Simulation summary

monoclinic Cs3BP2 (C2/c); r²SCAN; electronic dielectric permittivity εel (r2SCAN meta-GGA): 4.30
rhombohedral La2MgSnO6 (R-3); r²SCAN; electronic dielectric permittivity εel (r2SCAN meta-GGA): 4.28
Sr2BiTaO6 (P21); r²SCAN; electronic dielectric permittivity εel (r2SCAN meta-GGA): 4.39
tetragonal lithium tetraiodoaluminate (LiAlI4) (I-4); r²SCAN; electronic dielectric permittivity εel (r2SCAN meta-GGA): 3.45
tetragonal La4MgO6Te (P4/mmm); r²SCAN; electronic dielectric permittivity εel (r2SCAN meta-GGA): 5.26
orthorhombic AgBiSCl2 (Cmcm); r²SCAN; electronic dielectric permittivity εel (r2SCAN meta-GGA): 6.31
cubic NaMgSb (F-43m); r²SCAN; electronic dielectric permittivity εel (r2SCAN meta-GGA): 7.90
orthorhombic LiAl7Si2N10 (Pca21); r²SCAN; electronic dielectric permittivity εel (r2SCAN meta-GGA): 4.16